Computed values

r2SCANh run on Li11CuZr4Nb4Te8O48 (P1) finished: atomic volume = 11.0 Å³/atom